Simulation summary

Task: estimate the DFT (r2SCAN) result for the (100) surface of VCo4Ga3 (I4/mmm) (4.0 Å film) (remark: doubtful).
Answer: density of states N(E) averaged over approximately E_F ± 0.2 eV 0.554 states/eV per atom, spin polarization near the Fermi level -41.90 % and maximum local spin moment 1.373 Bohr magnetons

Task: estimate the HISS result for Ir8Rh (I4/mmm).
Answer: density of states N(E) averaged over approximately E_F ± 0.2 eV 0.659 states/eV per atom